When Se substituting for O (site 1 of 3) in γ-Ti3O5 (space group C2/c) (1 in 20) is calculated with PBEsol (remark: doubtful: the average over energy may be far from the value at the Fermi level itself, and can even change the other way), the density of states within about 0.4 eV of the Fermi energy is 0.681 states/eV per atom.

We ran LDA on the neutral point defect V_Bi in Bi1 O1 S2 Te1 (space group No. 129) (supercell of 40 atoms) and found that its density of states within about 0.4 eV of the Fermi energy is 0.257 states/eV per atom.

When TiP-type ZrP is calculated with LDA, the density of states within about 0.4 eV of the Fermi energy is 0.311 states/eV per atom.

We ran PBEsol on Cu2 Hg1 S2 Se2 Si1(110) (space group No. 42) (slab thickness = 5.6 Å) and found that its E_surf is 0.4 J/m2.

We ran r2SCAN on the point defect P_Te (site 2 of 3) in a sheet of Hf2 S3 Ta1 Te3 (1-in-9 replacement) and found that its density of states within about 0.4 eV of the Fermi energy is 0.320 states/eV per atom.

We ran PBEsol on Cl2 Cs2 F4 Pt1 (space group No. 139) (remark: without LO-TO splitting) and found that its top zone-centre optical mode is 555 cm-1.

We ran r2SCAN on the neutral point defect W_Co (site 1 of 4) in Nb-W-Co compound Nb₂WCo₉ (space group No. 123) (supercell of 48 atoms) and found that its average outward displacement of the defect's nearest neighbors is 0.059 Å and its greatest distance moved by any host atom is 0.083 Å.

We ran r2SCAN on a (0001) slab of Pt-Pd-Bi compound PtPd₃Bi₈ (space group No. 148) (slab thickness = 3.9 Å) and found that its mean nearest-neighbour (NN) spacing is 2.896 Å, its slab thickness between the outermost nuclei is 1.831 Å and its minimum nearest-neighbour distance is 2.891 Å.

We ran PET-MAD-S 1.6 (machine-learned potential) on the neutral point defect V_Al (next to 6 Al, 2 Pt, 4 Rh and 2 Ru) in Ru-Rh-Pt-Al compound RuRhPtAl₃ (space group No. 38) (24-atom simulation cell, with respect to the elemental phases) and found that its ΔE_f is 3.0 eV.

When Al3 As2 Ga1 Sb2 (space group No. 115) is calculated with r²SCAN-L, the calculated largest energy gap near the Fermi level is 1.085 eV and the calculated HOMO-LUMO energy gap ΔE_HL is 1.085 eV.

When Ca1 Cd1 Mg2 Se1 Te3 (space group No. 71) is calculated with PET-MAD-S 1.6 (machine-learned potential), the incompressibility is 48 GPa.

We ran rev-vdW-DF2 on the neutral point defect V_S (site 4 of 7) in Mo3 Re2 S7 Te3 (space group No. 8) (30-atom simulation cell, with respect to the elemental phases) (remark: doubtful: it includes the strain energy of another functional's geometry) and found that its ΔE_f is 2.5 eV.

When strontium gold copper silicide (SrAuCuSi₂) (space group No. 119) is calculated with WC, the density of states within about 0.2 eV of the Fermi energy is 0.308 states/eV per atom.

When the point defect Br_Se (site 2 of 6) in Hf1 Se6 Te2 Zr3 (space group No. 156) (1-in-18 replacement) is calculated with r2SCAN (remark: doubtful: it includes the strain energy of another functional's geometry), the substitutional energy is 0.2 eV.

When the neutral point defect V_Am in fluorite-type AmO₂ (supercell of 24 atoms) is calculated with PBEsol (remark: doubtful), the density of states within about 0.4 eV of the Fermi energy is 0.743 states/eV per atom and the spin polarization near E_F is 100 %.

When Cs1 F1 H2 Na2(010) (space group No. 71) (slab thickness = 6.9 Å) is calculated with r²SCAN+rVV10, the calculated E_g (direct) is 3.866 eV.